Simulation summary

compound, space group, case, theory, remark, result
(100) tetragonal Bi4 Se1 Y5 surface, I4/m, terminated by a half-occupied layer of YSe over YBi, r2SCAN+rVV10, -, outward displacement of the outermost Y atoms relative to the slab centre -0.28 Å; outward displacement of the outermost Se atoms relative to the slab centre -0.11 Å
orthorhombic Pt1 Si1 Zr1, Pnma, dilute Cu dopant, r²SCAN, it replaces Pt; with a chemical potential of -1.75 eV for the replaced atom, solution energy E_sol (elemental solute reference) 0.00 eV
4H-SiC, -, Al-on-Si substitution complexed with a Sc-on-Si substitution (Al_Si–Sc_Si), HSE06, -, "pair binding energy (Al_Si× + Sc_Si× ⇌ (Al_Si-Sc_Si)×, positive means attraction) 0.39 eV; pair binding energy (Al_Si′ + Sc_Si× ⇌ (Al_Si-Sc_Si)′, positive means attraction) 0.20 eV; pair binding energy (Al_Si′ + Sc_Si′ ⇌ (Al_Si-Sc_Si)′′, positive means attraction) -0.45 eV"
(11-1) monoclinic Ag3 F8 surface, P2₁/c, "terminated by a half-occupied layer of F over F, Ag, a half-occupied layer of F and F", r²SCAN, -, outward displacement of the outermost F atoms relative to the slab centre -0.07 Å
orthorhombic N4 Si1 Ti6, Cmcm, -, r²SCAN, -, d_NN(Ti–N) 2.01 Å; d_NN(Ti–Si) 2.48 Å
orthorhombic Br1 I1 Pb1, Pnma, "Br on the I site (Br_I), growth conditions giving the lowest defect formation energy", r2SCAN+rVV10 with HSE06 band edges, -, "defect formation energy ΔH_D,q (q = 0, E_F = E_V) 0.08 eV"
trigonal ordered Mg₀.₅Hg₀.₅S, P3m1, La-on-Hg substitution (La_Hg), HSE06, -, transition level ε(+1/0) measured from the VBM 1.71 eV; donor ionization energy (+1/0) 0.02 eV
ZB GaAs, -, N-on-As substitution complexed with Li at an interstitial site (N_As–Liᵢ), r²SCAN, the host may rearrange around N_As–Li_i(-1), metastable acceptor ionization energy (0/-1) 0.85 eV
Ni2V2O7, P21/c, "(100) surface, ending in O over O", r2SCAN+U, -, sphere-integrated magnetic moment of the topmost nickel atoms 1.60 μB
trigonal Ge3 Se2 Te1, P3m1, "Se vacancy (V_Se), on the 1c lattice site with fractional coordinates 2/3, 1/3, 0.12", r2SCAN+rVV10 with HSE06 band edges, further charges may be stable, FWHM at 300 K of the luminescence from hole capture by a centre of charge +1 0.24 eV
(10-1) monoclinic S5 Y6 surface, C2/m, terminated by S5 Y6 over S5 Y6, r²SCAN, -, scalar surface stress ½ Tr f (positive if tensile) 1.5 N/m
orthorhombic Ca1 Lu2 O4, Pnma, "O vacancy (V_O), growth environment most conducive to this defect, lattice site 4c (0.49, 0.25, 0.29)", r2SCAN with HSE06 band edges, further charges may be stable, "defect formation energy ΔH_D,q (q = +2, E_F = E_V) -6.44 eV; defect formation energy ΔH_D,q (q = +1, E_F = E_V) -3.41 eV; defect formation energy ΔH_D,q (q = 0, E_F = E_V) 0.59 eV"